crystal, space group, case, method, remark, result
orthorhombic Cu6Zn5Al(010) surface, Cmmm, slab thickness = 12.6 Å, HSE, -, E_vac − EF 4.71 eV
tetragonal Sc2FeS4, I41/amd, "neutral vacancy on the Sc sublattice, 28-atom supercell, referenced to the pure elements", GGA-PBEsol, -, energy of formation 5.80 eV
rhombohedral Ba2SrIn3Sn3H3, R3, -, HSE, -, BaInSnH–SrInSnH mixing energy (P3m1 endmembers as reference) 0.087 meV per atom
monoclinic K2CdSbH, P21/m, -, AM05, -, CBM effective mass 0.27 m0
L12 Ni3Fe, -, "Cr replacing Ni, 1 out of 24", r²SCAN, -, electronic DOS in a window of about ±0.4 eV centered on the Fermi energy 0.685 states/eV per atom; spin polarization P close to the Fermi level -44.23 %; net μ_spin per cell 42.98 Bohr magnetons; highest spin magnetic moment among all atomic sites 3.141 Bohr magnetons
BaBF5, Pmn21, "(100) surface, 7.4 Å film", r2SCAN+SOC, doubtful: it includes the strain energy of another functional's geometry, surface energy 0.44 J m⁻²
triclinic Ti3Nb2Ru5, P-1, "Hf replacing Nb, 1 out of 6", r²SCAN, -, electronic DOS in a window of about ±0.4 eV centered on the Fermi energy 0.610 states/eV per atom
BaPdNiZn, R3m, -, SevenNet-0 (machine-learned potential), -, formation energy per atom -0.36 eV/atom
cubic Zr6PdIn, Pm-3, "Pb replacing In, 1 out of 4", GGA-PBEsol, -, substitution energy 0.09 eV
cubic Ni2Si(111) surface, Fm-3m, slab thickness = 12.1 Å, HSE, doubtful: it includes the strain energy of another functional's geometry, surface energy 1.20 J m⁻²
B2 CoGa, -, "Ir replacing Co, 1 out of 16", GGA-PBEsol, doubtful, net μ_spin per cell 0.996 Bohr magnetons
monoclinic Pd3AuTe8, C2/m, "Cu replacing Au, 1 out of 4", r²SCAN, -, "cell length a 10.44 Å; unit-cell edge length b 8.155 Å; lattice parameter c 8.797 Å; ⟨dNN⟩ (dopant site, 6-fold coordination) 2.720 Å; ΔV_atom/V_atom -0.528 %"
monoclinic InGa5Se5S, Cm, -, r2SCAN+D3(BJ)-ATM, -, calculated minimum vertical band gap 1.414 eV
tetragonal RhCo(101) surface, P4/mmm, slab thickness = 10.5 Å, BEEF-vdW, -, surface energy 1.86 J m⁻²
orthorhombic ScTiN(100) surface, Pnma, slab thickness = 10.6 Å, HSE, "doubtful: the cells may differ in a second way, such as a distortion that only some of them made, so their differences needn't come from the stated change", electronic DOS in a window of about ±0.2 eV centered on the Fermi energy 0.411 states/eV per atom
monoclinic In2AlGaSe4, Pm, -, GGA-PBEsol, -, longitudinal wave speed cL in a polycrystal 3.372 km/s; isotropic aggregate VS 1.997 km/s; θD from the mean sound velocity 229.2 K
tetragonal Sc2Hf2Pd9Pt3, I4/mmm, -, r²SCAN, -, formation energy per atom -0.99 eV/atom
orthorhombic InS, -, "W replacing In, 1 out of 16", HSE, "doubtful: the moment doesn't fit the electron count, so bands are partly filled on this k-mesh", calculated HOMO-LUMO energy gap ΔEHL 0.000 eV; net μ_spin per cell 2.75 Bohr magnetons; highest spin magnetic moment among all atomic sites 1.866 Bohr magnetons
trigonal MgHg2Te3, P3m1, "P replacing Te (site 3 of 6), 1 out of 18", r2SCAN+D3(BJ), -, substitution energy 1.28 eV
tetragonal CaRuIrSi2, I-4m2, -, PET-OMat-S (machine-learned potential), -, G_Hill 74.67 GPa; polycrystalline Young's modulus (Hill) 187.4 GPa; second-order elastic constant C11 242.5 GPa; second-order elastic constant C12 89.95 GPa; second-order elastic constant C13 80.46 GPa; second-order elastic constant C33 176.7 GPa
HgZn3Te4, Cm, "(010) surface, 10.9 Å film", BEEF-vdW, doubtful: it includes the strain energy of another functional's geometry, surface energy 0.23 J m⁻²
rhombohedral Ca2Rh3P, R-3m, "neutral Rh-on-Ca antisite, 24-atom supercell, referenced to the pure elements", r²SCAN, -, energy of formation 2.26 eV
CsCaSbCl6, P312, "(11-20) surface, 14.0 Å film", HSE12, -, calculated band gap Eg 4.55 eV
rhombohedral VHf2TaC4(11-20) surface, R-3m, slab thickness = 4.7 Å, GGA-PBEsol, -, surface energy 3.72 J m⁻²
Zr3O, P6322, "F substituting for O, 1 in 6", GGA-PBEsol, -, substitution energy 2.06 eV
WTiO4, P21212, "(100) surface, 9.3 Å film", HSEsol, -, calculated band gap Eg 0.87 eV
tetragonal WIrRhAl, I4/mmm, -, r²SCAN, -, mean atomic volume 14.0 Å³/atom
orthorhombic Li2AgAsSe2S2, Fmm2, -, r²SCAN, -, mean atomic volume 22.5 Å³/atom
rhombohedral LaPd2Ga(11-20) surface, R-3m, slab thickness = 13.1 Å, r²SCAN, -, E_vac − EF 3.70 eV
Sr4Cu4SOSe2F4, I4mm, -, HSE, -, mean atomic volume 17.0 Å³/atom
CdO, -, "(101)-oriented slab, ≈10-Å-thick layer", GGA-PBEsol, -, cell length a 6.656 Å; unit-cell edge length b 6.656 Å; mean nearest-neighbour (NN) spacing 2.073 Å; thickness t measured between outermost atomic centres 8.716 Å
tetragonal ordered Zr0.25Ti0.75N(100) surface, I4/mmm, slab thickness = 6.5 Å, GGA-PBEsol, -, electronic DOS in a window of about ±0.2 eV centered on the Fermi energy 0.385 states/eV per atom